With r2SCAN, we obtain for intermetallic Cu2InSn [Pmm2] an absorption cross section per unit volume of a small sphere in water from 400 to 700 nm of 13 μm²/μm³ and an absorption cross section per unit volume of a small sphere in water from 700 to 1350 nm of 2.3 μm²/μm³. With r2SCAN+rVV10, we obtain for CsMoO2Cl3 [Imma] an n-type DOS effective mass of 5.5 m_0, an electron effective density of states (Nc) at 300 K of 3.2e+20 per cm³, an energy separation between the two lowest conduction bands of 0.05 eV, a mh of 1.5 m_0, a valence band DOS mass of 7.5 m_0 and a 300 K effective density of valence-band states NV of 5.2e+20 per cm³. With GW (G0W0 from r2SCAN), we obtain for aluminum monoselenide [P63/mmc] a calculated min. direct gap of 3.52 eV, a spectral weight of the quasiparticle peak at the VBM of 0.78, a quasiparticle residue at the bottom of the conduction band of 0.80, a calculated Eg (with SOC) of 2.39 eV and a calculated SOC-corrected minimum direct gap of 3.51 eV. With r2SCAN shifted to the HSE06 gap, we obtain for ordered ZnSe0.2S0.8 [P3m1] a calculated onset–gap separation (E_onset − E_gap) of 0.36 eV, a direct absorption onset at α = 10 μm⁻¹ of 4.49 eV, a direct absorption coefficient at 589 nm of 0.00 per μm and a theoretical maximum power conversion efficiency of a 0.5 μm thick solar cell from direct absorption of 5.0 %.